Simulation summary

crystal, symmetry, case, theory, remark, "change in the work of rigid separation from the pure host value, per tin atom [eV]", maximum traction under rigid separation [GPa], relative change in peak traction with respect to the pure crystal [%]
Mo, #229, "(100) cleavage with Sn replacing Mo atoms at the fracture plane, 2.52 Sn per nm² or 1 per 4 primitive cells of the plane, neutral cell, cut between atomic planes 1.58 Å apart", r²SCAN, not checked against measurements; r2SCAN probably overstates the clean faces' magnetism, -2.80, 37.2, -13.2